Simulation summary

Rb₂ZrCl₂Br₄ in C2/m, monoclinic, +1% axial strain in the [010] direction | DFT-r2SCAN | longest Br bond length in the first coordination shell 2.648 Å | mean strain normal to the load axis -0.226 %